{"compound": "Hf3TiS8", "space_group": "P-3m1", "method": "PBE+D3(BJ)", "formation energy referenced to the P-3m1 phases of HfS2 and TiS2 [meV atom⁻¹]": 14.57}
{"compound": "HfTiS4", "space_group": "P2/m", "method": "PBE+D3(BJ)", "formation energy referenced to the P-3m1 phases of HfS2 and TiS2 [meV atom⁻¹]": 20.40}
{"compound": "HfTi3S8", "space_group": "P-3m1", "method": "DFT-PBE", "remark": "doubtful: it includes the strain energy of another functional's geometry", "formation energy referenced to the P-3m1 phases of HfS2 and TiS2 [meV atom⁻¹]": 13.16}